Calculated properties

gaseous IrS2⁻, singlet, anion of: iridium disulfide | ωB97X-D3(BJ) | ω_1 (harmonic, 3 modes in ascending order): 74 cm-1 | ω_2 (harmonic, 3 modes in ascending order): 534 cm-1 | ω_3 (harmonic, 3 modes in ascending order): 547 cm-1
hydroxylated monoclinic HfO2(-111), with 2.3 terminal OH and 2.3 bridging OH per nm², band of the Hf-O stretch of O bonded to two Hf (mixed with the skeletal bend at Hf bonded to two Cl and two O; one mode per cell) at the reacting site after the step O-H* + O-HfCl3* → (O)2HfCl2* + HCl (earlier: HfCl4 binds at O-H and loses Cl as HCl), 1.3 nm² cell | PBEsol (remark: such values missed their lab check in r2SCAN+rVV10; the product may have lower forms; less sure, as it couples to atoms that were held) | harmonic frequency: 435 cm-1
α-cristobalite SiO2(101) with 4.9 single silanols per nm², band of the O-H stretch of OH bonded to Si (3 modes per cell) at the reacting site before the step O-H* + SiPh(OMe)3 → O-SiPh(OMe)2* + MeOH, 1.6 nm² cell | PBEsol (remark: such values missed their lab check in r2SCAN+rVV10) | intensity-weighted band center in the harmonic approximation: 3588 cm-1
baddeleyite (zirconium oxide), H_i-La_Zr associate, charge -2, C1 symmetry, local vibrational mode: the highest of 3 | PBEsol at r²SCAN's lattice | ω_harm (72-site cell, 1 k-point): 1200 cm-1
hydroxylated (0001) surface of α-Al2O3 at a bridging OH coverage of 15.3 nm⁻², band of the O-H stretch of hydrogen-bonded OH bonded to two Al (one mode per cell) at the reacting site before the step O-H* + O-HfCl3* → (O)2HfCl2* + HCl (earlier: HfCl4 binds at O-H and loses Cl as HCl), cell covering 1.4 square nanometres | r²SCAN+rVV10 (remark: such values missed their lab check in r2SCAN+rVV10) | harmonic frequency: 3608 cm-1 | harmonic frequency with H replaced by D: 2627 cm-1
gaseous RhOF2⁺, singlet, cation of: difluorooxorhodium | ωB97X-D3(BJ) (remark: a ground state's spin is unsure) | ω_1 (harmonic, 6 modes in ascending order): 129 cm-1 | ω_2 (harmonic, 6 modes in ascending order): 198 cm-1 | ω_3 (harmonic, 6 modes in ascending order): 215 cm-1 | ω_4 (harmonic, 6 modes in ascending order): 713 cm-1 | ω_5 (harmonic, 6 modes in ascending order): 763 cm-1 | ω_6 (harmonic, 6 modes in ascending order): 1197 cm-1
GaN(0001) with 0.75 ML OH and 0.25 ML H2O on the top-layer Ga atoms, band of the torsion of OH bonded to Ga (the 2nd highest in wavenumber of 4 such; 2 modes per cell), cell covering 1.0 square nanometres | rev-vdW-DF2 (remark: the slab has an unscreened polarization field) | intensity-weighted band center in the harmonic approximation: 522 cm-1
Si(110) with adsorbed H covering the rest of the surface, loss peak (mostly the symmetric Si-H stretch of SiH3 bonded to Si) in the infrared difference spectrum (after less before, reacting groups only, field normal to the surface, 20 cm-1 line width) of the step Si2H5* → SiH* + SiH4(g) (at two bonded surface atoms (Si-Si2H5 and Si-H)), cell covering 1.3 square nanometres | r²SCAN+rVV10 (remark: the product may have lower forms) | harmonic frequency: 2210 cm-1
gaseous MoO2Cl⁺, singlet, cation of: chlorodioxomolybdenum | ωB97X-D3(BJ) | ω_1 (harmonic, 6 modes in ascending order): 206 cm-1 | ω_2 (harmonic, 6 modes in ascending order): 216 cm-1 | ω_3 (harmonic, 6 modes in ascending order): 397 cm-1 | ω_4 (harmonic, 6 modes in ascending order): 514 cm-1 | ω_5 (harmonic, 6 modes in ascending order): 1103 cm-1 | ω_6 (harmonic, 6 modes in ascending order): 1152 cm-1
AlN(10-10) fully covered with Al–NH2 and N–H groups (one adsorbate per top-layer Al or N), band of the Al-N stretch of NH2 bonded to Al (mixed with the motion of the slab's own bonds; the lower in wavenumber of 2 such; 2 modes per cell) at the reacting site before the step N-H* + MoO2Cl2 → N-MoO2Cl* + HCl, cell covering 0.9 square nanometres | PBEsol | intensity-weighted band center in the harmonic approximation: 693 cm-1
β-Si3N4 [P63/m], O on N's site next to O on N's site, charge 0, C1 symmetry, local vibrational mode: the only one, an asymmetric Si-O-Si stretch | r²SCAN (remark: the structure may be metastable in r2SCAN; may lie within the host's longitudinal optical band) | harmonic vibrational frequency: 1163 cm-1
gaseous ReO2Cl⁺, doublet, cation of: chlorodioxorhenium | ωB97X-D3(BJ) | ω_1 (harmonic, 6 modes in ascending order): 149 cm-1 | ω_2 (harmonic, 6 modes in ascending order): 191 cm-1 | ω_3 (harmonic, 6 modes in ascending order): 356 cm-1 | ω_4 (harmonic, 6 modes in ascending order): 507 cm-1 | ω_5 (harmonic, 6 modes in ascending order): 1093 cm-1 | ω_6 (harmonic, 6 modes in ascending order): 1148 cm-1